DFT results

* W substituting for Al at the Σ3 (111)[1-10] symmetric tilt grain boundary in CsCl-type RuAl, substituting on the most compressed Al site, one solute atom per 0.62 nm²: DFT (r2SCAN) (remark: not checked against measurements) segregation energy from a substitutional site in bulk RuAl (negative if bound) 0.69 eV